{"compound": "amorphous InGaZnO4 with a low mass density of 5.53 g cm⁻³", "system": "Ga atom (neighbours O at 1.83, 1.92 and 1.92 Å; H at 1.53 Å; nearest metal Ga at 2.73 Å; 1.53 Å from the defect) at interstitial H (charge -1; as H on metal; nearest metals Ga at 1.5 Å, Ga at 2.5 Å, Zn at 2.8 Å, Ga at 3.3 Å and Ga at 3.4 Å)", "method": "LAK ΔSCF on r2SCAN geometries", "remark": "not checked against measurements; a learned potential made the glass; usually not the lowest form at this charge; includes a lasting rearrangement of the glass; without the cell's charged background, about 0.2 eV higher per unit of positive charge", "Ga 2p core-level binding energy shift relative to the Ga average in the defect-free film [eV]": -0.16}
{"compound": "SiGe etching by aqueous HF2⁻ plus NH4⁺ (cluster Ge(SiH3)(OH)2-SiH3, Ge-Si bond broken)", "system": "with 3 extra water molecules treated explicitly, 1 mol L⁻¹ preassembled etchant, via an associative pathway", "method": "r2SCAN-D4/SMD//B3LYP-D4", "remark": "this method missed its lab check; ωB97M-V's barriers for Ge and SiGe are far above those from measured etch rates", "ΔG‡(25 °C, largest rise from reactants or any earlier minimum) [kJ mol⁻¹]": 127.8, "log₁₀(k_TST/s⁻¹) per bond (25 °C, [preassociated etchant] = 1 M)": -9.6}
{"compound": "an isolated pair of neutral N and Ti atoms", "system": "lowest electronic state found, relative to the separate atoms", "method": "scalar-relativistic MP2", "remark": "not checked against measurements", "interaction energy at a separation of 0.1 Å [eV]": 11200.5, "interaction energy at a separation of 0.125 Å [eV]": 7849.3, "interaction energy at a separation of 0.15 Å [eV]": 5769.5, "interaction energy at a separation of 0.2 Å [eV]": 3368.4, "interaction energy at a separation of 0.25 Å [eV]": 2100.7, "interaction energy at a separation of 0.3 Å [eV]": 1386.2}
{"compound": "N vacancy near the interface of Al0.25Ga0.75N strained in-plane to the GaN(0001) lattice", "system": "3.5 Å into Al0.25Ga0.75N from interface 1, Ga-face GaN (0001) / Al0.25Ga0.75N, mixed 1 Al, 3 Ga coordination", "method": "HSE06", "remark": "one site in one model; a metastable level; this method missed its lab check", "+3/+2 trap level above the GaN valence band edge [eV]": 0.72, "(+3/+2) charge transition level below the CBM of GaN [eV]": 2.49, "+3/+2 trap level above the Al0.25Ga0.75N valence band edge [eV]": 0.90, "(+3/+2) charge transition level below the CBM of Al0.25Ga0.75N [eV]": 2.81, "+2/+1 trap level above the GaN valence band edge [eV]": 0.50, "(+2/+1) charge transition level below the CBM of GaN [eV]": 2.71}
{"compound": "cubic AlAs", "system": "Rh_Al center", "method": "DD-RSH-CAM", "highest thermodynamically stable charge state [e]": 1}
{"compound": "gas-phase dissociation Al(O2CH)2⁻ (rearranged) → Al(O2CH) + O2CH⁻", "method": "ωB97M-V//ωB97X-D3(BJ)", "remark": "not checked against measurements", "fragmentation energy at 0 K [eV]": 1.90}
{"compound": "Be-alloyed rock-salt MgO containing 3 Be in place of Mg per 16 formula units", "system": "single stress-free SQS cell, P1, axes apc ≤ bpc ≤ cpc", "method": "r2SCAN+rVV10", "remark": "not checked against measurements", "a-axis lattice constant [Å]": 4.147, "cell parameter along the b axis [Å]": 4.166, "cell length c [Å]": 4.172, "V/Z [Å3]": 18.01, "maximum lattice angle deviation from 90° [degrees]": 0.4}
{"compound": "gas-phase dissociative electron attachment e⁻ + EtOH → OEt + H⁻", "system": "parent molecule: ethanol", "method": "PBE0-D3(BJ)//ωB97X-D3(BJ)", "remark": "not checked against measurements; a structure keeps a stray imaginary mode", "0 K thermochemical threshold energy [eV]": 3.58}
{"compound": "•Si≡O_3 centre near the Si(001)/SiO2 interface (model 3)", "system": "3.6 Å into the amorphous SiO2 from interface 2, total charge 0, reaction: Si• + HF → Si-F + H", "method": "LC-ωPBE", "remark": "one path at one site in one model; the released atom ends up bonded, not free; not checked against measurements", "EIS relative to neutral DB + HF(g) [eV]": -0.29, "E(separated products) − E(separated reactants) [eV]": -1.07}
{"compound": "a-In–Ga–Zn–O with cation ratio In:Ga:Zn = 4:1:1", "system": "O atom (bonded to 1 In, 2 Ga and 1 Zn at 1.90 to 2.33 Å), defect-free quenched configuration #2", "method": "r2SCAN", "remark": "such values missed their lab check; a learned potential made the glass", "¹⁷O quadrupolar coupling constant C_Q [MHz]": 3.62, "asymmetry parameter η of the electric field gradient tensor": 0.56}
{"compound": "isolated slab with 8 metal-atom layers built from bulk P42/nmc HfO2 in the (112) orientation", "system": "1 oxygen per 36 Å² of each face exchanged for 2 fluorine apiece, indices for lattice parameters 3.6, 3.6 and 5.2 Å", "method": "HSE06 on r2SCAN+rVV10 geometries", "remark": "not checked against measurements; it may have no barrier to the lower form; only metastable; the k-mesh can miss a band edge", "mean IE of the two faces [eV]": 9.50, "electron affinity χ (two-surface average) [eV]": 3.47, "theoretical energy band gap (counting any surface states) [eV]": 6.04}
{"compound": "Pt5 cluster on Ag(111)", "system": "adsorption only, no surface reaction", "method": "PBEsol", "remark": "the same calculation in r2SCAN+rVV10 missed its lab check; a larger cell may hold a lower, longer shape; rests on an intact structure that is metastable against reacting with the surface", "energy of the heaped or upright form less the flat-lying form [eV]": 0.85}